tetragonal Nb₄CoNi in P4/mcc by r2SCAN => Nb 4d electron count per atom (filled states) 4.3, niobium 4d band centre (filled states only, Fermi level at zero) -2.16 eV, Co 3d electron count per atom (filled states) 7.8, cobalt 3d band centre (filled states only, Fermi level at zero) -2.22 eV, Ni 3d electron count per atom (filled states) 8.7, nickel 3d band centre (filled states only, Fermi level at zero) -2.76 eV
monoclinic Ac₃RuO₈ in C2/m by r2SCAN => O 2p electron count per atom (filled states) 4.6, centroid of the occupied O 2p PDOS (E_VBM = 0) -2.24 eV
orthorhombic YNi₄Si in Cmmm by r2SCAN => Y 4d electron count per atom (filled states) 2.2, yttrium 4d band centre (filled states only, Fermi level at zero) -2.90 eV, Ni 3d electron count per atom (filled states) 8.9, nickel 3d band centre (filled states only, Fermi level at zero) -2.05 eV, Si 3p electron count per atom (filled states) 3.2, silicon 3p band centre (filled states only, Fermi level at zero) -4.39 eV
triclinic CH₄O₇P₂Pu in P1̄ by r²SCAN+rVV10 => C 2p electron count per atom (filled states) 3.6, centroid of the occupied C 2p PDOS (E_VBM = 0) -4.31 eV, P 3p electron count per atom (filled states) 1.2, centroid of the occupied P 3p PDOS (E_VBM = 0) -5.33 eV, O 2p electron count per atom (filled states) 4.9, centroid of the occupied O 2p PDOS (E_VBM = 0) -3.16 eV
LaCuAg in C2/m by r2SCAN => La 5d electron count per atom (filled states) 2.4, lanthanum 5d band centre (filled states only, Fermi level at zero) -2.12 eV, La 4f electron count per atom (filled states) 0.2, lanthanum 4f band centre (filled states only, Fermi level at zero) -1.85 eV, Cu 3d electron count per atom (filled states) 9.7, copper 3d band centre (filled states only, Fermi level at zero) -3.16 eV
orthorhombic Ba₂LaTi₃O₉ in Cmmm by r²SCAN+U => Ti 3d electron count per atom (filled states) 2.0, titanium 3d band centre (filled states only, Fermi level at zero) -5.44 eV, O 2p electron count per atom (filled states) 5.0, oxygen 2p band centre (filled states only, Fermi level at zero) -5.12 eV
rhombohedral PbIn₆Cl₈ in R3̄ by r²SCAN+rVV10 => Cl 3p electron count per atom (filled states) 5.4, centroid of the occupied Cl 3p PDOS (E_VBM = 0) -2.81 eV
cubic MoMn₄Ir in F4̄3m by r2SCAN => Mo 4d electron count per atom (filled states) 5.4, molybdenum 4d band centre (filled states only, Fermi level at zero) -2.71 eV, Mn 3d electron count per atom (filled states) 5.8, manganese 3d band centre (filled states only, Fermi level at zero) -2.82 eV, Ir 5d electron count per atom (filled states) 8.0, iridium 5d band centre (filled states only, Fermi level at zero) -3.45 eV
monoclinic Tl₂YBiS₄ in P2/m by r²SCAN+rVV10 => Bi 6p electron count per atom (filled states) 2.1, S 3p electron count per atom (filled states) 4.7, centroid of the occupied S 3p PDOS (E_VBM = 0) -2.50 eV
monoclinic BaFe(PO₄)F₂ in P2₁/c by r²SCAN+U => Ba 5p electron count per atom (filled states) 6.0, centroid of the occupied Ba 5p PDOS (E_VBM = 0) -10.16 eV, Fe 3d electron count per atom (filled states) 5.6, centroid of the occupied Fe 3d PDOS (E_VBM = 0) -6.07 eV, P 3p electron count per atom (filled states) 1.0, centroid of the occupied P 3p PDOS (E_VBM = 0) -4.81 eV
hexagonal Sc₃Ru₃SiP₂ in P6̄2m by r2SCAN => Sc 3d electron count per atom (filled states) 1.9, scandium 3d band centre (filled states only, Fermi level at zero) -2.82 eV, Ru 4d electron count per atom (filled states) 7.5, ruthenium 4d band centre (filled states only, Fermi level at zero) -2.66 eV, Si 3p electron count per atom (filled states) 2.8, silicon 3p band centre (filled states only, Fermi level at zero) -4.20 eV
cubic LaYAgIn in F4̄3m by r2SCAN => La 5d electron count per atom (filled states) 2.3, lanthanum 5d band centre (filled states only, Fermi level at zero) -2.00 eV, La 4f electron count per atom (filled states) 0.1, lanthanum 4f band centre (filled states only, Fermi level at zero) -1.29 eV, Y 4d electron count per atom (filled states) 1.8, yttrium 4d band centre (filled states only, Fermi level at zero) -1.84 eV
Ba3P4O13 in P-1 by r2SCAN => Ba 5p electron count per atom (filled states) 5.9, centroid of the occupied Ba 5p PDOS (E_VBM = 0) -9.96 eV, P 3p electron count per atom (filled states) 1.1, centroid of the occupied P 3p PDOS (E_VBM = 0) -5.26 eV, O 2p electron count per atom (filled states) 5.1, centroid of the occupied O 2p PDOS (E_VBM = 0) -2.61 eV
orthorhombic YFeSi in Pnma by r2SCAN => Y 4d electron count per atom (filled states) 2.3, yttrium 4d band centre (filled states only, Fermi level at zero) -2.40 eV, Fe 3d electron count per atom (filled states) 6.7, iron 3d band centre (filled states only, Fermi level at zero) -2.76 eV, Si 3p electron count per atom (filled states) 3.3, silicon 3p band centre (filled states only, Fermi level at zero) -2.90 eV
monoclinic RbMn₅Se₈ in C2/m by r2SCAN => Rb 4p electron count per atom (filled states) 6.0, rubidium 4p band centre (filled states only, Fermi level at zero) -11.50 eV, Mn 3d electron count per atom (filled states) 5.3, manganese 3d band centre (filled states only, Fermi level at zero) -3.62 eV, Se 4p electron count per atom (filled states) 4.8, selenium 4p band centre (filled states only, Fermi level at zero) -3.14 eV
trigonal PbAc₃Ga₅O₁₄ in P321 by r2SCAN => O 2p electron count per atom (filled states) 4.9, centroid of the occupied O 2p PDOS (E_VBM = 0) -1.65 eV
tetragonal RuPtGa₂ in P4/mmm by r2SCAN => Ru 4d electron count per atom (filled states) 7.5, ruthenium 4d band centre (filled states only, Fermi level at zero) -2.46 eV, Pt 5d electron count per atom (filled states) 9.0, platinum 5d band centre (filled states only, Fermi level at zero) -3.99 eV, Ga 4s electron count per atom (filled states) 1.0, gallium 4s band centre (filled states only, Fermi level at zero) -8.10 eV
tetragonal Zr₂AuGa in P4/mmm by r2SCAN => Zr 4d electron count per atom (filled states) 3.2, zirconium 4d band centre (filled states only, Fermi level at zero) -1.98 eV, Au 5d electron count per atom (filled states) 9.5, gold 5d band centre (filled states only, Fermi level at zero) -5.12 eV, Ga 4s electron count per atom (filled states) 1.1, gallium 4s band centre (filled states only, Fermi level at zero) -6.77 eV
orthorhombic Cs₂AgBaBr₅ in Cmc2₁ by r²SCAN+rVV10 => Cs 5p electron count per atom (filled states) 6.0, centroid of the occupied Cs 5p PDOS (E_VBM = 0) -6.99 eV, Ag 4d electron count per atom (filled states) 9.9, centroid of the occupied Ag 4d PDOS (E_VBM = 0) -2.11 eV, Ba 5p electron count per atom (filled states) 6.0, centroid of the occupied Ba 5p PDOS (E_VBM = 0) -11.94 eV
cubic CoPtZnGa in F4̄3m by r2SCAN => Ga 4s electron count per atom (filled states) 1.3, gallium 4s band centre (filled states only, Fermi level at zero) -7.77 eV, Ga 4p electron count per atom (filled states) 2.8, gallium 4p band centre (filled states only, Fermi level at zero) -4.35 eV
K2SbCl3F2 in P212121 by r2SCAN => Cl 3p electron count per atom (filled states) 5.6, centroid of the occupied Cl 3p PDOS (E_VBM = 0) -1.55 eV, F 2p electron count per atom (filled states) 5.6, centroid of the occupied F 2p PDOS (E_VBM = 0) -3.91 eV
hexagonal Hf₄In₃ in P6/mmm by r2SCAN => Hf 5d electron count per atom (filled states) 3.0, hafnium 5d band centre (filled states only, Fermi level at zero) -1.53 eV, In 5s electron count per atom (filled states) 0.9, indium 5s band centre (filled states only, Fermi level at zero) -6.62 eV, In 5p electron count per atom (filled states) 2.4, indium 5p band centre (filled states only, Fermi level at zero) -3.44 eV
orthorhombic NbPdPt₆ in Fmmm by r2SCAN => Nb 4d electron count per atom (filled states) 4.0, niobium 4d band centre (filled states only, Fermi level at zero) -3.55 eV, Pd 4d electron count per atom (filled states) 9.2, palladium 4d band centre (filled states only, Fermi level at zero) -3.22 eV, Pt 5d electron count per atom (filled states) 8.9, platinum 5d band centre (filled states only, Fermi level at zero) -3.45 eV
hexagonal La₆AuTe₂ in P6̄2m by r²SCAN+rVV10 => La 5d electron count per atom (filled states) 2.3, lanthanum 5d band centre (filled states only, Fermi level at zero) -1.65 eV, La 4f electron count per atom (filled states) 0.1, lanthanum 4f band centre (filled states only, Fermi level at zero) -1.41 eV, Au 5d electron count per atom (filled states) 9.4, gold 5d band centre (filled states only, Fermi level at zero) -5.13 eV